BEEF-vdW gives a nanosheet of HfPtSe2Te2 (space group Cm, #8) (1 monolayer) (remark: doubtful) an ionization potential (IP) of 5.2 eV.
HSE06 hybrid DFT gives a (100) slab of K2LiScCl6 (space group I4/m, #87) (film thickness 13.8 Å) an ionization potential (IP) of 7.9 eV.
DFT (PBEsol) predicts that a (001) slab of Sr3SeTe2 (space group Immm, #71) (film thickness 20.6 Å) has an ionization potential (IP) of 4.3 eV.
r2SCAN+rVV10 predicts that a (010) slab of Ga2NP (space group Cm, #8) (film thickness 7.0 Å) has an ionization potential (IP) of 5.2 eV.
DFT (PBEsol) gives a neutral Se-on-Te antisite (site 1 of 3) in a sheet of InGa5Te3Se3 (36-atom cell) an ionization potential (IP) of 5.3 eV.
TASK predicts that a (110) slab of Ag2ClBr (space group I-42d, #122) (film thickness 4.2 Å) has an ionization potential (IP) of 6.2 eV.
r2SCAN meta-GGA predicts that the (001) surface of LuNbO4 (space group C2/m) (13.5 Å film) has an ionization potential (IP) of 7.7 eV.
r2SCAN meta-GGA gives a (11-20) film of BaRhTeO6 (about 8 Å thick (on the ordered crystal's own axes), with Se for the outermost O) (remark: doubtful: the cell isn't fully relaxed) an ionization potential (IP) of 5.6 eV.
HSE06 hybrid DFT gives a (101) slab of Na4SnSe4 (space group P-421c, #114) (film thickness 10.8 Å) an ionization potential (IP) of 5.3 eV.
r2SCAN meta-GGA predicts that a slab cut parallel to the (110) plane of FrTlCl3 (ca. 8 Å thick) has an ionization potential (IP) of 6.8 eV.
r2SCAN-L predicts that a sheet of SnZnSeTe (space group P63mc) (2 layers) (remark: doubtful) has an ionization potential (IP) of 6.0 eV.
r2SCAN+SOC gives a (110) slab of CdHgS2 (space group I-42d, #122) (film thickness 6.2 Å) an ionization potential (IP) of 5.9 eV.